crystal; symmetry; functional; mean Ca-site bond distance (CN = 5) [Å]
Ca2LaBiO6; C2/m; DFT-r2SCAN; 2.413